Computed values

| crystal | space group | system | method | remark | result |
|---|---|---|---|---|---|
| amorphous form of InGaZnO4 | - | O atom (bonded to 2 In and 1 Ga; 1.51 Å from the defect) at an O vacancy holding two H (charge +2; as one H on metal and a hydroxyl; the missing O was bonded to 2 In and 1 Zn; nearest metals In at 2.0 Å, In at 2.3 Å, Zn at 2.7 Å, Ga at 3.4 Å and Ga at 3.6 Å) | LAK on r2SCAN geometries | such values missed their lab check; a learned potential made the glass; the structure isn't a minimum in HSE06 | ¹⁷O QCC (C_Q) -2.85 MHz |
| hydroxylated α-cristobalite SiO2(101) with 4.9 single silanols per nm² | - | reaction O-SiMe2(NMe2)* + NH2 → O-SiMe(NMe2)(CH2)* + NH3 (hydrogen abstraction by a radical; following O-H* + SiMe2(NMe2)2 → O-SiMe2(NMe2)* + HNMe2; the grafted Si is bonded to one O of the surface), cell cross-section 1.63 nm² parallel to the surface | transition-state theory on ωB97M-V//r2SCAN+rVV10 | not checked against measurements; depends on whether the radical takes a hydrogen bond | log10 of the rate constant in s⁻¹ from the adsorbed state at 300 °C 7.6 |
| Ru | P6_3/mmc | atomic H_ads on the (0001) face, unreconstructed vicinal (01-19) surface, close-packed A-type step (square microfacet), alternating A and B steps, average terrace width 10.5 Å, one H per 8.1 Å of step length | RPBE on rescaled PBEsol geometries | not checked against measurements; the binding is too near zero to tell its sign | terrace-to-step segregation energy (lowest-energy site on each, positive for enrichment at steps) 0.01 eV; change in step formation energy per unit length when H moves from a terrace site to a step site -1 meV/Å; log₁₀(θ_step/θ_terrace) for the most favorable step and terrace sites in the dilute Boltzmann limit at 25 °C 0.2; log₁₀(θ_step/θ_terrace) for the most favorable step and terrace sites in the dilute Boltzmann limit at 200 °C 0.1; log₁₀(θ_step/θ_terrace) for the most favorable step and terrace sites in the dilute Boltzmann limit at 400 °C 0.1 |